Computed values

underdense amorphous InGaZnO4 of density 5.53 g/cm³, O atom (bonded to 1 In, 1 Ga and 2 Zn; 3.02 Å from the defect) at interstitial H (charge -1; as H on metal; nearest metals Zn at 1.8 Å, In at 1.9 Å, Zn at 2.5 Å, Ga at 2.8 Å and In at 3.1 Å)
functional: HSE06 on r²SCAN geometries
remark: such values missed their lab check; a learned potential made the glass; usually not the lowest form at this charge
quadrupole coupling C_Q of ¹⁷O: -2.35 MHz

pyridine adsorbed on bare α-quartz SiO2(0001), closed by siloxane bridges, intact molecule, surface coverage 0.70 nm^-2
functional: r²SCAN+rVV10
deformation energy of the surface: 0.01 eV
deformation energy of the adsorbate: 0.00 eV
interaction energy of the deformed adsorbate and surface: -0.41 eV
nonlocal dispersion term of the adsorption energy: -0.27 eV

fcc Au, migration of the fluorine interstitial, path: the lowest for long-range travel
functional: DFT (r2SCAN)
remark: the same calculation in PBEsol missed its lab check
lowest principal value of the saddle's elastic dipole less the ground state's orientation average (positive if it expands the crystal): -1.6 eV
middle principal value of the saddle's elastic dipole less the ground state's orientation average (positive if it expands the crystal): 0.2 eV
highest principal value of the saddle's elastic dipole less the ground state's orientation average (positive if it expands the crystal): 0.2 eV

the gas-phase ion-pair formation e⁻ + Sn(CH2SiMe3)Cl3 → SnCl3⁻ + CH2SiMe3⁺ (rearranged) + e⁻
functional: B2GP-PLYP-D3(BJ)//ωB97X-D3(BJ)
remark: not checked against measurements
thermochemical threshold energy at 0 K: 5.37 eV

gaseous Ni(CO)2(NMe3)⁺, doublet, cation of: dicarbonyl(trimethylamine)nickel
functional: ωB97X-D3(BJ)
shortest Ni-C distance (center to ligand): 1.919 Å
longest Ni-C distance (center to ligand): 1.939 Å
Ni-N distance: 1.994 Å
C-Ni-C angle: 102 degrees
smallest C-Ni-N angle: 105 degrees
largest C-Ni-N angle: 153 degrees

LiIr3 intermetallic (Imm2), geometry optimized at the r²SCAN level, axis convention a < c < b
functional: r²SCAN with spin–orbit coupling
mean Fermi velocity: 5.49 ×10⁵ m/s

adsorbed Ru monomer on a pseudomorphic Pd double layer on Mo(110)
functional: transition-state theory on PBEsol with r²SCAN+rVV10's prefactor
remark: not checked against measurements; the adatom is metastable, as it's lower once it enters or rearranges the surface; the adatom is partly embedded, or the surface buckles under it; probably depends on the cell's size; the added element's arrangement is assumed; the prefactor is assumed, and may be tenfold off
rate per path of exchange with a surface atom (25 °C): 17000 s⁻¹
rate per path of exchange with a surface atom (100 °C): 800000 s⁻¹
rate per path of exchange with a surface atom (250 °C): 6.4e+07 s⁻¹
rate per path of exchange with a surface atom (400 °C): 7.2e+08 s⁻¹

electron-induced loss of a singly charged oxygen cation from gas-phase SeO2F leaving neutral SeOF and 2 free electrons
functional: CCSD(T)//ωB97X-D3(BJ)
remark: not checked against measurements
thermochemical threshold energy at 0 K: 16.00 eV